Computed values

amorphous SiO2 with 4.1 OH per nm², band of the Si-O stretch of OH bonded to Hf and Si (one mode per cell) at the reacting site after the step O-H* + O-Hf(OMe)3* → (O)2Hf(OMe)2* + MeOH (earlier: Hf(OMe)4 monomer binds at O-H and loses OMe as MeOH), 1.5 nm² cell by r²SCAN+rVV10 (remark: one small patch, and a learned potential made the glass; the product may have lower forms) → ⟨d⟩ of the stretching bonds 1.677 Å, Cartesian IFC between the bonded atoms in the bond direction 18.8 eV/Å²
β-Si3N4(0001) with 6.0 NH2 and 6.0 NH per nm², band of the Si-N stretch of NH2 bonded to Hf and Si (the higher in wavenumber of 2 such; 3 modes per cell) at the reacting site after the step N-H* + HfBr4 → N-HfBr3* + HBr, 1.5 nm² cell by r²SCAN+rVV10 (remark: the product may have lower forms) → ⟨d⟩ of the stretching bonds 1.751 Å, Cartesian IFC between the bonded atoms in the bond direction 17.2 eV/Å², share of the assigned vibration in the band 54 %
amorphous InGaZnO₄ with 6.9 OH/nm², band of the O-H stretch of OH bonded to Ga and In (one mode per cell) at the reacting site before the step O-H* + O-AlMe2* → (O)2AlMe* + CH4 (earlier: AlMe3 monomer binds at O-H and loses Me as CH4), 1.2 nm² supercell by PBEsol (remark: one small patch, and a learned potential made the glass) → ⟨d⟩ of the stretching bonds 0.974 Å